DFT results

one added water molecule (whole or as two hydroxyls) in amorphous In-Zn oxide (In:Zn = 2:1), at a site beside a void where it rests at charge 0 as two hydroxyls, with O bonded to In at 2.20 Å, In at 2.31 Å, In at 2.40 Å, and O bonded to Zn at 2.02 Å, In at 2.26 Å, Fermi level at the conduction band minimum, against water vapour by r2SCAN (remark: a learned potential made the glass; not checked against measurements, and a related check on crystals missed; without dispersion; one site in one model) → E$_{f}$ (q = 0) -1.52 eV
hydrogenated amorphous carbon (a-C:H, 36 at.% H, C$_{96}$H$_{54}$ cell), reaction C=C + HF → C(F)-CH of one molecule with one C=C bond, at one 1.32 Å bond picked as typical, with the attacked C bonded to 3 C, and the double bond's other C to 3 C at angles of 116° and 126° to the bond, with the molecule beside it, before it reacts by r2SCAN+rVV10 (remark: the glass is a bond-switching model) → Bader effective charge of the C being attacked 0.04 e, Bader charge of the double bond's other C -0.14 e, net atomic charge of the molecule's F from Bader analysis -0.80 e, Bader charge of the transferred hydrogen 0.74 e
nitrided SiO2 on the polar faces of 4H-SiC, Si atom (bonded to 3 C at 1.89 to 1.90 Å and 1 Si at 2.45 Å; 1.5 Å from the defect's centre; 0.7 Å into the 4H-SiC from the interface at the Si face (0001) of 4H-SiC) at an O vacancy (charge 0; 0.9 Å into the amorphous SiO2 from the interface at the Si face (0001) of 4H-SiC) in a stack by HSE06 (remark: one small model of the interface) → ground-state IAO charge of Si 0.70 e
GaNb4S8 (space group F-43m), r2SCAN structure by PBEsol + Boltzmann transport with a constant mean free path (remark: not checked against measurements) → orbital magnetoresistance with the field perpendicular to the current (three-axis average, field × mean free path = 100 T nm) 0.84 %, orbital magnetoresistance with the field perpendicular to the current (three-axis average, field × mean free path = 1000 T nm) 29 %, longitudinal Lorentz-force magnetoresistance Δρ/ρ$_{0}$ (three-axis mean, B × mean free path = 100 T nm) 0.14 %, longitudinal Lorentz-force magnetoresistance Δρ/ρ$_{0}$ (three-axis mean, B × mean free path = 1000 T nm) 2.2 %